Al2Y3Zn4 (C2/m, monoclinic)
functional: HISS
volume: 20.7 A^3/atom